PBEsol run on amorphous solid Ti54Al36C10, from a melt-quench simulation (remark: some light atoms bonded to each other; a learned potential made the glass) finished: smallest distance between two carbon atoms = 1.48 Å, minimum C–Al pair distance r_min = 1.97 Å, minimum C–Ti pair distance r_min = 2.01 Å, smallest distance between two aluminum atoms = 2.49 Å, minimum Al–Ti pair distance r_min = 2.53 Å, smallest distance between two titanium atoms = 2.40 Å
PBEsol run on amorphous solid Ta60C15N25, from a melt-quench simulation (remark: a learned potential made the glass) finished: smallest distance between two carbon atoms = 2.55 Å, minimum C–N pair distance r_min = 2.50 Å, minimum C–Ta pair distance r_min = 2.01 Å, smallest distance between two nitrogen atoms = 2.45 Å, minimum N–Ta pair distance r_min = 1.97 Å, smallest distance between two tantalum atoms = 2.61 Å